Computed values

At the DD-RSH-CAM level, KTlI2 [R3m] shows a calculated smallest direct gap of 4.539 eV. According to GGA-PBEsol, In3AlP2As2 [R3m, #160] has a calculated smallest direct gap of 0.427 eV.